{"compound": "CdGePAs", "space_group": "#7", "method": "HSE", "ρ_calc [g/cm³]": 5.068, "mean nearest-neighbour (NN) spacing [Å]": 2.419, "length of lattice vector a [Å]": 6.915, "cell parameter along the b axis [Å]": 8.308, "c-axis lattice parameter [Å]": 6.914, "conventional unit cell angle β [deg]": 106.3}
{"compound": "Rh₄Cu₆NiRu", "space_group": "#2", "method": "GGA-PBEsol", "ρ_calc [g/cm³]": 10.72, "mean nearest-neighbour (NN) spacing [Å]": 2.544, "length of lattice vector a [Å]": 4.499, "cell parameter along the b axis [Å]": 5.245, "c-axis lattice parameter [Å]": 6.802, "⟨d_NN⟩ (Cu site, 12-fold coordination) [Å]": 2.583}
{"compound": "ordered Mg₀.₂Hg₀.₄Zn₀.₄Te", "space_group": "#160", "system": "R3m ordering, 21% unlike pairs", "method": "r²SCAN", "ρ_calc [g/cm³]": 6.131, "mean nearest-neighbour (NN) spacing [Å]": 2.727, "length of lattice vector a [Å]": 4.504, "c-axis lattice parameter [Å]": 110.5}
{"compound": "BaCeGe2", "space_group": "Cmcm", "method": "GGA-PBEsol", "ρ_calc [g/cm³]": 6.345, "mean nearest-neighbour (NN) spacing [Å]": 2.891, "length of lattice vector a [Å]": 4.510, "cell parameter along the b axis [Å]": 14.81, "c-axis lattice parameter [Å]": 6.626, "⟨d_NN⟩ (Ce site, 8-fold coordination) [Å]": 3.134}
{"compound": "C₈H₉NS", "space_group": "#2", "method": "HSE06+D3", "ρ_calc [g/cm³]": 1.289, "mean nearest-neighbour (NN) spacing [Å]": 1.142, "length of lattice vector a [Å]": 6.174, "cell parameter along the b axis [Å]": 7.621, "c-axis lattice parameter [Å]": 8.534, "average S-site bond length (first coordination sphere) [Å]": 1.650}
{"compound": "C₁₀H₁₀I₄N₂Pt", "space_group": "#12", "method": "rVV10", "ρ_calc [g/cm³]": 3.651, "mean nearest-neighbour (NN) spacing [Å]": 1.396, "length of lattice vector a [Å]": 10.59, "cell parameter along the b axis [Å]": 13.12, "c-axis lattice parameter [Å]": 7.066, "conventional unit cell angle β [deg]": 127.1}
{"compound": "C6H12S2", "space_group": "P-1", "method": "HSE06+D3", "ρ_calc [g/cm³]": 1.205, "mean nearest-neighbour (NN) spacing [Å]": 1.170, "length of lattice vector a [Å]": 4.569, "cell parameter along the b axis [Å]": 9.529, "c-axis lattice parameter [Å]": 10.31, "average S-site bond length (first coordination sphere) [Å]": 1.711}
{"compound": "CAl₄Br₆O", "space_group": "#160", "method": "rVV10", "ρ_calc [g/cm³]": 2.889, "mean nearest-neighbour (NN) spacing [Å]": 2.099, "length of lattice vector a [Å]": 12.80, "c-axis lattice parameter [Å]": 7.482, "average Br-site bond length (first coordination sphere) [Å]": 2.331}
{"compound": "Mn₅Ni", "space_group": "#194", "method": "GGA-PBEsol", "ρ_calc [g/cm³]": 8.284, "mean nearest-neighbour (NN) spacing [Å]": 2.343, "length of lattice vector a [Å]": 4.501, "c-axis lattice parameter [Å]": 7.619, "average Mn-site bond length (first coordination sphere) [Å]": 2.579}
{"compound": "UAuCu₄", "space_group": "#216", "system": "+0.8% axial strain in the [001] direction", "method": "GGA-PBEsol", "remark": "not the ground state; doubtful: the run may have ended in a false, metastable or unconverged electronic or spin state", "ρ_calc [g/cm³]": 13.26, "mean nearest-neighbour (NN) spacing [Å]": 2.601, "minimum first-shell distance around U [Å]": 2.904, "longest U–neighbour distance in the first coordination sphere [Å]": 3.038, "strain averaged over the two transverse directions [%]": -0.415}
{"compound": "PbAs", "space_group": "#164", "method": "r²SCAN+rVV10", "ρ_calc [g/cm³]": 7.889, "mean nearest-neighbour (NN) spacing [Å]": 2.762, "length of lattice vector a [Å]": 4.244, "c-axis lattice parameter [Å]": 7.615, "shortest distance between lead and a neighbouring atom [Å]": 2.762}
{"compound": "YSe", "space_group": "F-43m", "method": "r²SCAN", "ρ_calc [g/cm³]": 4.305, "mean nearest-neighbour (NN) spacing [Å]": 2.760, "length of lattice vector a [Å]": 6.374, "shortest distance between yttrium and a neighbouring atom [Å]": 2.760}